{"formula": "YCoP₂", "sg": "I4̄m2, #119", "xc": "DFT (PBEsol)", "density [g/cm³]": 5.448, "mean distance to the nearest neighbour [Å]": 2.350, "lattice constant a [Å]": 3.758, "lattice constant c [Å]": 9.058, "mean distance from the Co site to its 4 nearest neighbours [Å]": 2.163}
{"formula": "V2Sn", "sg": "I4/mmm", "xc": "r2SCAN meta-GGA", "density [g/cm³]": 7.774, "mean distance to the nearest neighbour [Å]": 2.644, "lattice constant a [Å]": 3.257, "lattice constant c [Å]": 8.881, "mean distance from the Sn site to its 14 nearest neighbours [Å]": 2.948}
{"formula": "Nb₂CSi", "sg": "Pmm2, #25", "xc": "r2SCAN meta-GGA", "density [g/cm³]": 6.435, "mean distance to the nearest neighbour [Å]": 2.365, "lattice constant a [Å]": 2.895, "lattice constant b [Å]": 3.057, "lattice constant c [Å]": 6.588, "mean distance from the Nb site to its first shell of neighbours [Å]": 2.242}
{"formula": "Ti4Ta4CrMo", "sg": "P-1", "xc": "r2SCAN meta-GGA", "density [g/cm³]": 10.60, "mean distance to the nearest neighbour [Å]": 2.654, "lattice constant a [Å]": 5.365, "lattice constant b [Å]": 5.369, "lattice constant c [Å]": 6.332, "mean distance from Mo to its 8 nearest neighbours [Å]": 2.684}
{"formula": "Sr₂AgGa₃", "sg": "P6̄m2, #187", "xc": "r2SCAN meta-GGA", "density [g/cm³]": 5.257, "mean distance to the nearest neighbour [Å]": 2.852, "lattice constant a [Å]": 4.458, "lattice constant c [Å]": 9.033, "mean distance from the Ag site to its 3 nearest neighbours [Å]": 2.574}
{"formula": "LaAgTe", "sg": "P4/nmm, #129", "xc": "r2SCAN meta-GGA", "density [g/cm³]": 6.971, "mean distance to the nearest neighbour [Å]": 3.215, "lattice constant a [Å]": 4.461, "lattice constant c [Å]": 8.963, "mean distance from the Ag site to its 8 nearest neighbours [Å]": 3.226}
{"formula": "SnHg₃ZnTe₅", "sg": "R3m, #160", "xc": "r2SCAN meta-GGA", "density [g/cm³]": 6.577, "mean distance to the nearest neighbour [Å]": 2.809, "lattice constant a [Å]": 4.574, "lattice constant c [Å]": 59.53, "mean distance from the Sn site to its 4 nearest neighbours [Å]": 3.127}
{"formula": "ScTaIr₂", "sg": "Cmmm, #65", "xc": "r2SCAN meta-GGA", "density [g/cm³]": 15.58, "mean distance to the nearest neighbour [Å]": 2.786, "lattice constant a [Å]": 6.107, "lattice constant b [Å]": 7.195, "lattice constant c [Å]": 2.962, "mean distance from the Ta site to its 14 nearest neighbours [Å]": 2.965}
{"formula": "HfTiN2O", "sg": "I4mm", "xc": "r2SCAN meta-GGA", "density [g/cm³]": 5.726, "mean distance to the nearest neighbour [Å]": 1.926, "lattice constant a [Å]": 3.883, "lattice constant c [Å]": 10.40, "mean distance from the Ti site to its 5 nearest neighbours [Å]": 1.996}
{"formula": "GdFe₂Si₂", "sg": "I4/mmm, #139", "xc": "DFT (PBEsol)", "density [g/cm³]": 7.379, "mean distance to the nearest neighbour [Å]": 2.409, "lattice constant a [Å]": 3.928, "lattice constant c [Å]": 9.485, "mean distance from the Gd site to its 18 nearest neighbours [Å]": 3.112}
{"formula": "DyRuSi₃", "sg": "I4mm, #107", "xc": "DFT (PBEsol)", "density [g/cm³]": 6.955, "mean distance to the nearest neighbour [Å]": 2.449, "lattice constant a [Å]": 4.101, "lattice constant c [Å]": 9.875, "mean distance from the Ru site to its 5 nearest neighbours [Å]": 2.317}
{"formula": "KTe", "sg": "Pbam, #55", "xc": "r2SCAN meta-GGA", "density [g/cm³]": 3.836, "mean distance to the nearest neighbour [Å]": 3.168, "lattice constant a [Å]": 5.622, "lattice constant b [Å]": 10.83, "lattice constant c [Å]": 4.740, "mean distance from the K site to its 11 nearest neighbours [Å]": 3.683}
{"formula": "TiCu₂Ga", "sg": "P4/mmm, #123", "xc": "r2SCAN meta-GGA", "density [g/cm³]": 7.444, "mean distance to the nearest neighbour [Å]": 2.671, "lattice constant a [Å]": 3.828, "lattice constant c [Å]": 3.725, "mean distance from the Ga site to its 12 nearest neighbours [Å]": 2.683}
{"formula": "In₇N₃Sb₄", "sg": "R3, #146", "xc": "r2SCAN meta-GGA", "density [g/cm³]": 6.410, "mean distance to the nearest neighbour [Å]": 2.417, "lattice constant a [Å]": 10.87, "lattice constant c [Å]": 10.12, "mean distance from the In site to its first shell of neighbours [Å]": 2.364}
{"formula": "HfTaTi3Ir", "sg": "R3m", "xc": "r2SCAN meta-GGA", "density [g/cm³]": 11.13, "mean distance to the nearest neighbour [Å]": 2.720, "mean distance from Ta to its 16 nearest neighbours [Å]": 3.129, "mean distance from Hf to its 16 nearest neighbours [Å]": 3.130}
{"formula": "Rh₃P₃I₅Cl", "sg": "P31m, #157", "xc": "r2SCAN+D3(BJ)", "density [g/cm³]": 5.969, "mean distance to the nearest neighbour [Å]": 2.450, "lattice constant a [Å]": 6.389, "lattice constant c [Å]": 8.432, "mean distance from Cl to its nearest neighbour [Å]": 2.580, "mean distance from I to its nearest neighbour [Å]": 2.553}
{"formula": "LaTaNbPt2", "sg": "I-4m2", "xc": "r2SCAN meta-GGA", "density [g/cm³]": 12.40, "mean distance to the nearest neighbour [Å]": 2.796, "lattice constant a [Å]": 4.296, "mean distance from the Pt site to its 5 nearest neighbours [Å]": 2.667}
{"formula": "NaAlZrO4", "sg": "I-4", "xc": "r2SCAN meta-GGA", "density [g/cm³]": 2.994, "mean distance to the nearest neighbour [Å]": 1.877, "lattice constant a [Å]": 5.270, "lattice constant c [Å]": 8.194, "mean distance from the Zr site to its 4 nearest neighbours [Å]": 1.968}
{"formula": "Sn₆SiS₆O₂", "sg": "Imm2, #44", "xc": "r2SCAN+rVV10", "density [g/cm³]": 4.318, "mean distance to the nearest neighbour [Å]": 2.233, "lattice constant a [Å]": 8.007, "lattice constant b [Å]": 8.985, "lattice constant c [Å]": 10.31, "mean distance from O to its nearest neighbour [Å]": 1.639}
{"formula": "Rh₃PdGa₂", "sg": "P3̄m1, #164", "xc": "r2SCAN meta-GGA", "density [g/cm³]": 11.03, "mean distance to the nearest neighbour [Å]": 2.557, "lattice constant a [Å]": 4.277, "lattice constant c [Å]": 5.269, "mean distance from the Pd site to its 14 nearest neighbours [Å]": 2.788}
{"formula": "CdSnGeZnSe₄", "sg": "Pm, #6", "xc": "r2SCAN meta-GGA", "density [g/cm³]": 5.332, "mean distance to the nearest neighbour [Å]": 2.538, "lattice constant a [Å]": 5.625, "lattice constant b [Å]": 4.065, "lattice constant c [Å]": 9.653, "β of the conventional cell [°]": 104.8}
{"formula": "Ba₂AuN", "sg": "R3m, #160", "xc": "r2SCAN meta-GGA", "density [g/cm³]": 7.181, "mean distance to the nearest neighbour [Å]": 2.928, "lattice constant a [Å]": 4.045, "lattice constant c [Å]": 23.77, "mean distance from the Ba site to its 3 nearest neighbours [Å]": 2.773}
{"formula": "CaInSiH", "sg": "P3m1, #156", "xc": "HSE06 hybrid DFT", "density [g/cm³]": 3.829, "mean distance to the nearest neighbour [Å]": 2.236, "lattice constant a [Å]": 4.298, "lattice constant c [Å]": 4.987, "mean distance from the Si site to its 3 nearest neighbours [Å]": 2.588}
{"formula": "CsInI₂", "sg": "C2/c, #15", "xc": "r2SCAN meta-GGA", "density [g/cm³]": 4.007, "mean distance to the nearest neighbour [Å]": 3.366, "lattice constant a [Å]": 10.94, "lattice constant b [Å]": 10.43, "lattice constant c [Å]": 8.751, "β of the conventional cell [°]": 123.6}